Computed values

Formula; System; Theory; Remark; Result
wurtzite AlN with Sc on 41.7% of the cation sites; (0001) film at -1% biaxial strain, one quasi-random Al28Sc20N48 cell, lowest unconstrained path found for polarization reversal in 48 formula units; HSE06 on r²SCAN+rVV10 geometries; not checked against measurements; switching barrier 57.3 meV per formula unit
Al–Ga co-doped polar o-phase Hf0.5Zr0.5O2 (Pca2_1) with Al on 3.12% and Ga on 3.12% of cation sites, compensated by vacancies on 1.56% of O sites; fully relaxed, one Hf15Zr15AlGaO63 SQS, uniform switching through the tetragonal P4_2/nmc structure; r²SCAN; "not checked against measurements; the tetragonal structure is distorted"; "switching barrier 45.4 meV per formula unit; energy of the reversed state relative to the start, with the dopants left in place 35.0 meV per formula unit; spontaneous polarization (half the charge switched along c) 42.0 μC/cm²"
nonstoichiometric wurtzite-type ZnO in which 4.17% of the oxygen positions are left empty and uncompensated; free of stress, Zn48O46 per cell, coherent 180° polarization switching through the hexagonal layered form; r²SCAN; not checked against measurements; "switching barrier 129.9 meV per formula unit; energy of the reversed state relative to the start, with the dopants left in place -0.1 meV per formula unit; spontaneous polarization (half the charge switched along c) 85.6 μC/cm²"
wurtzite GaN with 8.33% Gd on the cation sublattice; (0001) film biaxially strained by +3%, one Ga44Gd4N48 SQS, P reversal in 48 f.u., lowest path found, path unconstrained; r²SCAN+rVV10; not checked against measurements; switching barrier 86.5 meV per formula unit
polar orthorhombic (Pca21) ZrO2 with Ba on 3.12% of the cation sites and compensating vacancies on 1.56% of the O sites; (001) film at +2% biaxial strain, one quasi-random Zr31BaO63 cell, uniform polarization reversal with the polar and spacer layers swapping roles; HSE06 on r²SCAN+rVV10 geometries; "not checked against measurements; may be too low, as this method's own top may lie elsewhere"; switching barrier 12.9 meV per formula unit
polar orthorhombic HfO2 (space group 29) with a cation-site Te fraction of 12.5%; fully relaxed, one Hf28Te4O64 SQS, uniform switching through the tetragonal P4_2/nmc structure; LDA; "not checked against measurements; the tetragonal structure is distorted"; "switching barrier 110.0 meV per formula unit; energy of the reversed state relative to the start, with the dopants left in place 1.2 meV per formula unit; spontaneous polarization (half the charge switched along c) 47.2 μC/cm²"
hexagonal wurtzite Al0.67Sc0.33N having Ca on 6.25% of its cation sites and compensating vacancies on 2.08% of its N sites; zero external stress, single Al29Sc16Ca3N47 SQS cell, concerted ferroelectric switching via layered hexagonal geometry; LDA; not checked against measurements; "switching barrier 41.4 meV per formula unit; energy of the reversed state relative to the start, with the dopants left in place 23.3 meV per formula unit; spontaneous polarization (half the charge switched along c) 90.6 μC/cm²"
wurtzite GaN with 25% Zn and 25% Zr on the cation sublattice; zero external stress, single Ga24Zn12Zr12N48 SQS cell, concerted ferroelectric switching via layered hexagonal geometry; LDA; not checked against measurements; "switching barrier 181.5 meV per formula unit; energy of the reversed state relative to the start, with the dopants left in place -2.7 meV per formula unit; spontaneous polarization (half the charge switched along c) 112.3 μC/cm²"
Pca2₁ ZrO2 with 6.25% Cr on cation sites, compensated by vacancies on 1.56% of O sites; σ = 0, Zr30Cr2O63 SQS (one configuration), homogeneous P reversal through Pbcm, O anions traversing the metal planes; GGA-PBEsol; not checked against measurements; "switching barrier 164.8 meV per formula unit; energy of the reversed state relative to the start, with the dopants left in place 29.5 meV per formula unit; spontaneous polarization (half the charge switched along c) 73.1 μC/cm²"
polar orthorhombic (Pca21) Hf0.5Zr0.5O2 with Ca on 3.12% of the cation sites and compensating vacancies on 1.56% of the O sites; (001) film at 0% biaxial strain, one quasi-random Zr16Hf15CaO63 cell, uniform polarization reversal with oxygen crossing the cation planes, through Pbcm; LDA; not checked against measurements; "switching barrier 152.2 meV per formula unit; energy of the reversed state relative to the start, with the dopants left in place 0.5 meV per formula unit; spontaneous polarization (half the charge switched along c) 65.8 μC/cm²"
polar orthorhombic (Pca21) Hf0.5Zr0.5O2 with Nb on 12.5% of the cation sites and N on 6.25% of the anion sites; stress-free, one quasi-random Hf14Zr14Nb4O60N4 cell, uniform polarization reversal through the tetragonal structure; GGA-PBEsol; "not checked against measurements; the tetragonal structure is distorted"; "switching barrier 58.0 meV per formula unit; energy of the reversed state relative to the start, with the dopants left in place -2.2 meV per formula unit; spontaneous polarization (half the charge switched along c) 55.3 μC/cm²"
wurtzite Al0.75Sc0.25N with 16.7% La on the cation sublattice; (0001) thin film, in-plane biaxial strain -1%, one Al28Sc12La8N48 quasirandom supercell, homogeneous ferroelectric switching along the path through the planar h-BN-like configuration; r²SCAN+rVV10; not checked against measurements; "switching barrier 349.2 meV per formula unit; energy of the reversed state relative to the start, with the dopants left in place -8.0 meV per formula unit; spontaneous polarization (half the charge switched along c) 109.4 μC/cm²"
Pca2₁ HfO2 with Y on 12.5% and Nb on 12.5% of the cation sites; σ = 0, Hf24Y4Nb4O64 SQS (one configuration), homogeneous P reversal through Pbcm, O anions traversing the metal planes; r²SCAN; not checked against measurements; "switching barrier 152.5 meV per formula unit; energy of the reversed state relative to the start, with the dopants left in place 0.8 meV per formula unit; spontaneous polarization (half the charge switched along c) 69.4 μC/cm²"
wurtzite AlN with 4.17% Lu on the cation sublattice; 0 GPa, one Al46Lu2N48 quasirandom supercell, lowest of the unconstrained ferroelectric switching paths found, 48 formula units; LDA; not checked against measurements; switching barrier 87.7 meV per formula unit
wurtzite Al0.75Sc0.25N with 4.17% B on the cation sublattice; zero external stress, single Al34Sc12B2N48 SQS cell, concerted ferroelectric switching via layered hexagonal geometry; r²SCAN; not checked against measurements; "switching barrier 136.7 meV per formula unit; energy of the reversed state relative to the start, with the dopants left in place -1.5 meV per formula unit"
wurtzite AlN with 33.3% In on the cation sublattice; (0001) thin film, in-plane biaxial strain +3%, one Al32In16N48 quasirandom supercell, homogeneous ferroelectric switching along the path through the planar h-BN-like configuration; GGA-PBEsol; not checked against measurements; "switching barrier 308.7 meV per formula unit; energy of the reversed state relative to the start, with the dopants left in place -0.1 meV per formula unit; spontaneous polarization (half the charge switched along c) 112.2 μC/cm²"
polar orthorhombic (Pca21) ZrO2; (001)-oriented layer strained biaxially by -1%, whole-crystal polarization flip in which oxygen goes through the planes of metal atoms, by way of Pbcm; LDA; not checked against measurements; "switching barrier 134.9 meV per formula unit; spontaneous polarization (half the charge switched along c) 65.8 μC/cm²"
polar o-phase (Pca21) HfO2 containing uncompensated O vacancies at a site concentration of 1.56%; (001) film at -2% biaxial strain, Hf32O63 cell, uniform polarization reversal with the polar and spacer layers swapping roles; LDA; not checked against measurements; "switching barrier 77.6 meV per formula unit; energy of the reversed state relative to the start, with the dopants left in place 5.3 meV per formula unit; spontaneous polarization (half the charge switched along c) 62.7 μC/cm²"
wurtzite AlN with 4.17% Zn and 4.17% Si on the cation sublattice; zero external stress, single Al44Zn2Si2N48 SQS cell, concerted ferroelectric switching via layered hexagonal geometry; r²SCAN+rVV10; not checked against measurements; "switching barrier 252.5 meV per formula unit; energy of the reversed state relative to the start, with the dopants left in place 0.8 meV per formula unit; spontaneous polarization (half the charge switched along c) 135.9 μC/cm²"
Pca2₁ ZrO2 with In on 6.25% and Nb on 6.25% of the cation sites; σ = 0, Zr28In2Nb2O64 SQS (one configuration), homogeneous P reversal through Pbcm, O anions traversing the metal planes; GGA-PBEsol; not checked against measurements; "switching barrier 127.8 meV per formula unit; energy of the reversed state relative to the start, with the dopants left in place 1.3 meV per formula unit; spontaneous polarization (half the charge switched along c) 66.6 μC/cm²"
wurtzite GaN with Ti on 18.8% of the cation sites and compensating vacancies on 6.25% of the cation sites; stress-free, one quasi-random Ga36Ti9N48 cell, lowest unconstrained path found for polarization reversal in 48 formula units; GGA-PBEsol; not checked against measurements; switching barrier 89.7 meV per formula unit
Pca2₁ ZrO2 with Y on 6.25% and Ta on 6.25% of the cation sites; film orientation (001), biaxial strain -2%, one Zr28Y2Ta2O64 SQS, switching path: uniform, via Pbcm, oxygen through the cation planes; r²SCAN+rVV10; not checked against measurements; "switching barrier 116.1 meV per formula unit; energy of the reversed state relative to the start, with the dopants left in place -0.3 meV per formula unit; spontaneous polarization (half the charge switched along c) 65.0 μC/cm²"
polar orthorhombic HfO2 (space group 29) with a cation-site Ce fraction of 6.25%; (001) film biaxially strained by 0%, one Hf30Ce2O64 SQS, P reversal in 32 f.u., lowest path found, path unconstrained; r²SCAN+rVV10; not checked against measurements; switching barrier 39.2 meV per formula unit
polar orthorhombic (Pca21) HfO2; (011) film at -1% biaxial strain, lowest unconstrained path found for polarization reversal in 32 formula units; r²SCAN; not checked against measurements; switching barrier 36.5 meV per formula unit